According to DFT-r2SCAN, cubic antiperovskite Ca3SbN has a magnetic moment per atom of 0.0 μ_B/atom.
According to DFT-r2SCAN, TlCo6La12 (Im-3) (remark: the magnetic order is undecided) has a magnetic moment per atom of 0.0 μ_B/atom.
At the DFT-r2SCAN level, Al4SiC4 (P63mc) shows a magnetic moment per atom of 0.0 μ_B/atom.
According to DFT-r2SCAN, Hf4C3P (R-3m) has a magnetic moment per atom of 0.0 μ_B/atom.